Simulation summary

Q: What does DLPNO-CCSD(T)/CBS//B3LYP-D4 plus ωB97M-V/SMD solvation give for the process HBr + GaCl2(SbH2)(H2O) → GaBrCl2(H2O) + SbH3 in the aqueous phase (1 M in pure H2O, no dissociation, no explicit solvent waters) (remark: checked against only a few measurements)?
A: The Gibbs free energy of reaction at 25 °C is -51.7 kJ/mol.

Q: What does r2SCAN-D4/SMD//B3LYP-D4 give for the aqueous reaction HF + Sc(OH)2(OScF(OH)(H2O))(H2O) → ScF2(OH)(H2O) + Sc(OH)3(H2O) (undissociated molecules at 1 mol/L in pure water, no explicit solvent) (remark: checked against only a few measurements; the continuum hydrates HF too weakly)?
A: The Gibbs free energy of reaction at 25 °C is -30.0 kJ/mol.

Q: What does DLPNO-CCSD(T)/CBS//B3LYP-D4 plus ωB97M-V/SMD solvation give for the process H2O + Si(OH)3(OHfF3) → Si(OH)4 + HfF3(OH) in the aqueous phase (1 M in pure H2O, no dissociation, no explicit solvent waters) (remark: checked against only a few measurements)?
A: The Gibbs free energy of reaction at 25 °C is 7.8 kJ/mol.

Q: What does PBE0-D3(BJ)/SMD//B3LYP-D4 give for the process H2O + Si(GeH3)3(SiH2OH) → SiH2(OH)2 + SiH(GeH3)3 in the aqueous phase (1 M in pure H2O, no dissociation, no explicit solvent waters) (remark: checked against only a few measurements)?
A: The Gibbs free energy of reaction at 25 °C is -81.1 kJ/mol.

Q: What does ωB97M-V/SMD//B3LYP-D4 give for the process H2O2 + Ge(SiH3)3(OSiH3) → H2O + Ge(SiH3)2(OSiH3)2 in the aqueous phase (1 M in pure H2O, no dissociation, no explicit solvent waters) (remark: checked against only a few measurements)?
A: The Gibbs free energy of reaction at 25 °C is -439.0 kJ/mol and the ΔE_elec of reaction is -455.2 kJ/mol.

Task: estimate the PBE0-D3(BJ)/SMD//B3LYP-D4 result for the process CH3C(O)OOH + SiHF2(SiH3) → CH3COOH + SiHF2(OSiH3) in the aqueous phase (1 M in pure H2O, no dissociation, no explicit solvent waters) (remark: checked against only a few measurements).
Answer: Gibbs free energy of reaction at 25 °C -527.7 kJ/mol

Q: What does ωB97M-V/C-PCM//B3LYP-D4 give for the process CH3C(O)OOH + GeH(GeH3)2(SiH3) → CH3COOH + GeH(GeH3)(SiH3)(OGeH3) in the aqueous phase (1 M in pure H2O, no dissociation, no explicit solvent waters) (remark: checked against only a few measurements)?
A: The Gibbs free energy of reaction at 25 °C is -327.9 kJ/mol.

Q: What does LC-ωPBE-D3(BJ)/SMD//B3LYP-D4 give for the aqueous reaction H2O2 + GeH(OH)2(SiH3) → H2O + Ge(OH)3(SiH3) (undissociated molecules at 1 mol/L in pure water, no explicit solvent) (remark: checked against only a few measurements)?
A: The Gibbs free energy of reaction at 25 °C is -382.1 kJ/mol.

Task: estimate the LC-ωPBE-D3(BJ)/SMD//B3LYP-D4 result for Si(OH)(NH2)2(NHSiH3) + H2SO4 → SiH3(NH2) + Si(OH)(NH2)2(OS(O)2(OH)) in aqueous solution (1 M in pure H2O, no dissociation, no explicit solvent waters) (remark: checked against only a few measurements).
Answer: Gibbs free energy of reaction at 25 °C -105.2 kJ/mol

Task: estimate the ωB97M-V/SMD//B3LYP-D4 result for the aqueous reaction H3PO4 + [Si(OH)3(OIn(OH)3)]⁻ → [P(O)(OH)2(OIn(OH)3)]⁻ + Si(OH)4 (1 M in pure H2O, no dissociation, no explicit solvent waters) (remark: checked against only a few measurements).
Answer: Gibbs free energy of reaction at 25 °C -43.6 kJ/mol and ΔE_elec of reaction -52.1 kJ/mol

Q: What does PBE0-D3(BJ)/SMD//B3LYP-D4 give for the process H2O2 + GeH3(GeH3) → H2O + GeH3(OGeH3) in the aqueous phase (1 M in pure H2O, no dissociation, no explicit solvent waters) (remark: checked against only a few measurements)?
A: The Gibbs free energy of reaction at 25 °C is -330.4 kJ/mol.

Q: What does ωB97M-V/SMD//B3LYP-D4 give for the aqueous reaction CH6O6Si4 (SMILES C[Si]12O[SiH]3O[SiH](O[SiH](O3)O1)O2) + H3PO4 → CH9O10PSi4 (SMILES C[Si]1(OP(=O)(O)O)O[SiH]2O[SiH](O)O[SiH](O2)O1) (undissociated molecules at 1 mol/L in pure water, no explicit solvent) (remark: checked against only a few measurements)?
A: The Gibbs free energy of reaction at 25 °C is -47.8 kJ/mol and the ΔE_elec of reaction is -97.0 kJ/mol.

Q: What does ωB97M-V/SMD//B3LYP-D4 give for the process SiH2(CH3)(SiH2OH) + H2O2 → SiH2(CH3)(OSiH2OH) + H2O in the aqueous phase (1 M in pure H2O, no dissociation, no explicit solvent waters) (remark: checked against only a few measurements)?
A: The Gibbs free energy of reaction at 25 °C is -550.2 kJ/mol and the ΔE_elec of reaction is -566.6 kJ/mol.

Task: estimate the LC-ωPBE-D3(BJ)/SMD//B3LYP-D4 result for the reaction HF + Ge(OH)3(OGeF2(OH)) → GeF3(OH) + Ge(OH)4 in aqueous solution (1 M in pure H2O, no dissociation, no explicit solvent waters) (remark: checked against only a few measurements; the continuum hydrates HF too weakly).
Answer: Gibbs free energy of reaction at 25 °C -11.2 kJ/mol

Task: estimate the LC-ωPBE-D3(BJ)/SMD//B3LYP-D4 result for the process CH3C(O)OOH + Si(OH)(CH3)(SiH3)2 → CH3COOH + Si(OH)(CH3)(SiH3)(OSiH3) in the aqueous phase (1 M in pure H2O, no dissociation, no explicit solvent waters) (remark: checked against only a few measurements).
Answer: Gibbs free energy of reaction at 25 °C -527.8 kJ/mol

Q: What does r2SCAN-D4/SMD//B3LYP-D4 give for the process HF + SiHF2(SiH3) → SiHF3 + SiH4 in the aqueous phase (1 M in pure H2O, no dissociation, no explicit solvent waters) (remark: checked against only a few measurements; the continuum hydrates HF too weakly)?
A: The Gibbs free energy of reaction at 25 °C is -154.7 kJ/mol.